DFT results

We ran DFT (LDA) on Sn replacing P (site 1 of 2) in Al5As2P2Sb (space group Imm2, #44) (1 of 6 replaced) and found that its calculated maximum gap around the Fermi energy is 0.868 eV and its calculated highest occupied to lowest unoccupied eigenvalue gap is 0.000 eV.
When Hg replacing Tl in TlSe-type InTe2Tl (1 of 8 replaced) is calculated with DFT-PBE (remark: doubtful), the total spin magnetic moment of the cell is 0.493 Bohr magnetons and the largest single-site spin moment (m_max) is 0.071 Bohr magnetons.